We ran r2SCAN on CaPtN (P42/mmc, no. 131) and found that its lattice constant a is 3.780 Å and its lattice constant c is 7.052 Å.
When Mg substituting for Pb in Zr5Pb3 (P63/mcm) (1 in 12) is calculated with r2SCAN, the lattice constant a is 8.624 Å, the lattice constant c is 5.862 Å, the mean distance from the doped site to its 11 nearest neighbours is 3.102 Å and the change in volume per atom is -0.336 %.
We ran r2SCAN on Pb substituting for Al (6-fold site) in θ-Al2O3 (C2/m) (1 in 12) and found that its lattice constant a is 12.01 Å, its lattice constant b is 2.989 Å, its lattice constant c is 5.710 Å, its mean distance from the doped site to its 6 nearest neighbours is 2.279 Å and its change in volume per atom is 6.315 %.
When BaPdSn (P213, no. 198) is calculated with r2SCAN, the lattice constant a is 7.157 Å.